Computed values

MgPb5Se6 in R32 by r2SCAN+D3(BJ) => calculated smallest valence-to-conduction band gap at the same k-point 1.557 eV
Mg3TaO4 in Cmmm, no. 65 by DFT (PBEsol) => ΔEf -2.26 eV/atom
YLuO3 in Pnma, no. 62 by HSE06 hybrid DFT => calculated smallest valence-to-conduction band gap at the same k-point 6.111 eV
Ni2AgIn4 in R-3m, no. 166 by r2SCAN meta-GGA => volume per atom 19.9 Å³/atom